With DFT (r2SCAN), we obtain for Al<sub>2</sub>Ga<sub>4</sub>AsP<sub>5</sub> (P1) an average nearest-neighbor distance around Al (CN = 4) of 2.379 Å.